First-principles data

Formula; Space group; System; Method; Remark; Result
NbNi; Pmma; -; DFT (r2SCAN); -; average volume per atom 14.0 A^3/atom
HgZn2Se3; Cc; (010) surface, 6.2 Å film; DFT (r2SCAN); -; ionization energy 5.77 eV
Hf3Ta2NbC6; P3m1; Sc substituting for Ta (site 1 of 2), 1 in 6; OFR2; doubtful: it includes the strain energy of another functional's geometry; substitution energy E_sub -0.66 eV
Nb5Pt4Cu intermetallic; P4/mmm, no. 123; (110) surface plane, d_slab = 5.9 Å; DFT (r2SCAN); -; "avg. NN distance rNN 2.738 angstrom; slab thickness between the outermost nuclei 3.990 angstrom; minimum interatomic distance 2.617 angstrom"